First-principles data

## Ni5 O8 (R-3m)
the RPA on the spins' coupling (on r2SCAN+U's orbitals) results
exchange coupling J through a single anion (RPA): -25.5 meV